Calculated properties

We ran LDA on CdSe₂O₅ (C2/c) and found that its me* is 0.80 m_0.
When Co9PtNi2 (P4/mmm) is calculated with PET-OMat-S (machine-learned potential) (remark: without LO-TO splitting), the highest Γ-point phonon frequency is 255 cm^-1.